Computed values

PBE run on TaZrSiGe in Pmn2_1, #31 finished: density = 8.785 g cm⁻³, average nearest-neighbor distance = 2.656 Å, lattice parameter along the a axis = 3.714 Å, lattice parameter b = 7.780 Å, unit-cell parameter c = 4.879 Å, mean distance between the zirconium site and the 11 closest atoms = 2.952 Å
PBEsol run on ordered IrSi0.25Ge0.75 in Cm, #8 finished: density = 13.40 g cm⁻³, average nearest-neighbor distance = 2.436 Å, lattice parameter along the a axis = 12.72 Å, lattice parameter b = 3.716 Å, unit-cell parameter c = 5.383 Å, conventional-cell β = 98.77 deg
r2SCAN run on NbZrSi2 in Pmmm, #47 finished: density = 5.915 g cm⁻³, average nearest-neighbor distance = 2.666 Å, lattice parameter along the a axis = 3.737 Å, lattice parameter b = 3.803 Å, unit-cell parameter c = 4.747 Å, mean distance between the niobium site and the 12 closest atoms = 2.909 Å
PBEsol run on AlGaIn2P4 in P1, #1, P1 order with 50% unlike pairs finished: density = 4.117 g cm⁻³, average nearest-neighbor distance = 2.413 Å, lattice parameter along the a axis = 7.679 Å, lattice parameter b = 7.690 Å, unit-cell parameter c = 7.991 Å
rev-vdW-DF2 run on Sc2Ge2Te5 in P3m1, #156, P3m1 order with 36% unlike pairs finished: density = 5.624 g cm⁻³, average nearest-neighbor distance = 2.858 Å, lattice parameter along the a axis = 4.095 Å, unit-cell parameter c = 35.51 Å
LDA run on Co3Fe in Pm-3m (remark: not the ground state) finished: density = 9.947 g cm⁻³, average nearest-neighbor distance = 2.395 Å, lattice parameter along the a axis = 3.387 Å, mean distance between the cobalt site and the 12 closest atoms = 2.395 Å
PBEsol run on W2Nb in Fmmm, #69 finished: density = 15.74 g cm⁻³, average nearest-neighbor distance = 2.724 Å, lattice parameter along the a axis = 3.181 Å, lattice parameter b = 4.508 Å, unit-cell parameter c = 13.55 Å, mean distance between the niobium site and the 8 closest atoms = 2.775 Å
PBEsol run on NiMgAsCl in P-6m2, #187 finished: density = 3.902 g cm⁻³, average nearest-neighbor distance = 2.469 Å, lattice parameter along the a axis = 4.387 Å, unit-cell parameter c = 4.938 Å, Ni-site bond distance averaged over the first neighbor shell = 2.469 Å
PBEsol run on TaSbO5 in P1, #1, P1 order with 33% unlike pairs finished: density = 6.578 g cm⁻³, average nearest-neighbor distance = 1.935 Å, lattice parameter along the a axis = 5.462 Å, lattice parameter b = 6.768 Å, unit-cell parameter c = 8.590 Å
PBE run on TaSiCSn in Pmm2, #25 finished: density = 8.257 g cm⁻³, average nearest-neighbor distance = 2.145 Å, lattice parameter along the a axis = 2.985 Å, lattice parameter b = 3.116 Å, unit-cell parameter c = 7.344 Å, mean distance between the tantalum site and the 2 closest atoms = 2.706 Å
r2SCAN run on Ga3InAl2N3Sb3 in P31m, #157 finished: density = 5.449 g cm⁻³, average nearest-neighbor distance = 2.181 Å, lattice parameter along the a axis = 6.379 Å, unit-cell parameter c = 6.792 Å, mean distance between the antimony site and the 4 closest atoms = 2.736 Å
PBEsol run on LaCuGe in P63/mmc finished: density = 7.175 g cm⁻³, average nearest-neighbor distance = 2.709 Å, lattice parameter along the a axis = 4.282 Å, unit-cell parameter c = 8.020 Å, mean distance between the germanium site and the 3 closest atoms = 2.472 Å